PET-OMAD-S (machine-learned potential) gives TlLiO₂ (P3m1, #156) an incompressibility of 89 GPa. PBEsol gives Zn₃CdSe₂STe (Cm, #8) a softest optical mode frequency at q = 0 (negative if unstable) of 51.58 cm⁻¹. r2SCAN gives Ag₂YMgSi₂ (P3̄m1, #164) a c-axis resistivity–mean free path product of 12.33 10⁻¹⁶ Ω m². PBEsol predicts that ZnZrSi (P6̄m2, #187) has a density of electronic states g(E) within roughly 0.2 eV on either side of the Fermi level of 0.157 states/eV per atom, an avg. Fermi velocity v_F of 4.448 10⁵ m/s, an unscreened plasma energy averaged over polarisation directions of 2.475 eV, a ħω_p,ab of 2.400 eV, a Drude plasma frequency for light polarized along c of 2.618 eV and a product of resistivity and electron mean free path, averaged over directions of 41.54 10⁻¹⁶ Ω m². r2SCAN predicts that Ag₂LaSrSb₂ (P3̄m1, #164) (remark: without LO-TO splitting) has a highest Γ-point phonon frequency of 165 cm⁻¹. r2SCAN predicts that Ag₂Sr₂S₂Se (C2/m, #12) has a Γ-point frequency of the computational cell's topmost phonon branch of 251.2 cm⁻¹. HSE06 predicts that AlGa₂InSb₄ (I4̄, #82) (+3% uniaxial strain along [110]) has a theoretical band-gap energy of 0.78 eV. PBEsol gives Nb5Ag (Cmmm) (+3% uniaxial strain along [100]) a density of electronic states g(E) within roughly 0.2 eV on either side of the Fermi level of 0.947 states/eV per atom, a strain energy of 7.800 meV atom⁻¹ and a σ_uniaxial (tensile > 0) of 4.562 GPa.